{"compound": "TlMg₃Zn₈Te₁₂ (010) surface", "space_group": "P1, no. 1", "method": "r2SCAN", "specific surface energy [J/m2]": 0.35}
{"compound": "MgTeO₃ (magnesium tellurite)", "space_group": "P6₃22, no. 182", "system": "(0001) surface", "method": "r²SCAN+rVV10", "specific surface energy [J/m2]": 0.13}
{"compound": "Ba4V2O8Te", "space_group": "I-42d", "system": "(100) surface", "method": "r2SCAN", "remark": "perhaps lowered by a distortion", "specific surface energy [J/m2]": 0.43}
{"compound": "VWO₅ (001) surface", "space_group": "C2/m, no. 12", "method": "r²SCAN+U+rVV10", "specific surface energy [J/m2]": 0.47}
{"compound": "Ti2VO6", "space_group": "C2/m", "system": "(013) surface", "method": "r²SCAN+rVV10", "specific surface energy [J/m2]": 0.80}
{"compound": "Li₄TiSe₄ (100) surface", "space_group": "Pnma, no. 62", "method": "r²SCAN+rVV10", "specific surface energy [J/m2]": 0.34}
{"compound": "GaAl2N3", "space_group": "Imm2", "system": "(132) surface", "method": "r2SCAN", "specific surface energy [J/m2]": 2.36}
{"compound": "Mo₃N₂ (101̄7) surface", "space_group": "R3̄m, no. 166", "method": "r2SCAN", "specific surface energy [J/m2]": 2.70}
{"compound": "Ba₂Cu₃Ag₁₄ (0001) surface", "space_group": "R3̄m, no. 166", "method": "r2SCAN", "specific surface energy [J/m2]": 0.87}
{"compound": "perovskite calcium manganate (001) surface", "space_group": "Pnma, no. 62", "method": "r2SCAN", "specific surface energy [J/m2]": 1.36}
{"compound": "GaSbO₄ (gallium antimonate)", "space_group": "I4₁md, no. 109", "system": "(310) surface", "method": "r2SCAN", "specific surface energy [J/m2]": 1.53}
{"compound": "Sm2O3", "space_group": "Ia-3", "system": "(110) surface", "method": "PBEsol", "specific surface energy [J/m2]": 1.16}